DFT results

[LAK with a full core hole on r2SCAN geometries] amorphous In-Zn-O with In:Zn = 1:2, O atom (neighbours Zn at 1.93 Å (which has 4 O), Zn at 1.97 Å (4 O), Zn at 1.97 Å (4 O), In at 2.20 Å (5 O); 2.74 Å from the defect) at an O vacancy (charge 0; the missing O was bonded to 2 In and 2 Zn; nearest metals Zn at 1.7 Å, In at 2.1 Å, In at 2.1 Å, Zn at 2.7 Å and Zn at 3.3 Å) (remark: such values missed their lab check; a learned potential made the glass; it may ionize in a larger cell): change in oxygen K-edge X-ray absorption onset energy from that of the same atom without the defect = -0.44 eV, shift in the center of gravity of the O K-edge absorption relative to the same atom without the defect = -0.17 eV
[LAK with a full core hole on r2SCAN geometries] amorphous In-Zn-O with In:Zn = 5:1, O atom (of a hydroxyl; neighbours In at 2.10 Å (which has 4 O), In at 2.29 Å (6 O), In at 2.38 Å (6 O); H at 1.002 Å; 1.0 Å from the defect) at interstitial H (charge +1; as a hydroxyl; nearest metals In at 2.5 Å, In at 2.7 Å, In at 2.8 Å, In at 2.8 Å and In at 2.9 Å) (remark: such values missed their lab check; a learned potential made the glass): change in oxygen K-edge X-ray absorption onset energy from that of the same atom without the defect = 2.11 eV, shift in the center of gravity of the O K-edge absorption relative to the same atom without the defect = 0.97 eV
[r2SCAN with half a core hole] amorphous In-Ga-Zn oxide (In:Ga:Zn = 3:1:2), O atom (neighbours Zn at 1.95 Å (which has 4 O), Zn at 2.14 Å (4 O), In at 2.16 Å (5 O), In at 2.25 Å (5 O); 2.63 Å from the defect) at an O vacancy (charge 0; the missing O was bonded to 1 In and 3 Zn; nearest metals In at 1.7 Å, Zn at 2.0 Å, Zn at 2.3 Å, Zn at 2.5 Å and Zn at 3.4 Å) (remark: such values missed their lab check; a learned potential made the glass; it may ionize in a larger cell): change in oxygen K-edge X-ray absorption onset energy from that of the same atom without the defect = -0.01 eV, shift in the center of gravity of the O K-edge absorption relative to the same atom without the defect = 0.02 eV
[r2SCAN with half a core hole] amorphous InGaZnO_x (In/Ga/Zn molar ratio 10/1/1), O atom (neighbours Zn at 1.86 Å (which has 4 O), In at 2.08 Å (6 O), In at 2.14 Å (4 O); 2.7 Å from the defect) at an O vacancy (charge 0; the missing O was bonded to 2 In, 1 Ga and 1 Zn; nearest metals In at 1.4 Å, Ga at 1.7 Å, In at 2.5 Å, Zn at 2.6 Å and In at 3.5 Å) (remark: such values missed their lab check; a learned potential made the glass): change in oxygen K-edge X-ray absorption onset energy from that of the same atom without the defect = -0.29 eV, shift in the center of gravity of the O K-edge absorption relative to the same atom without the defect = 0.23 eV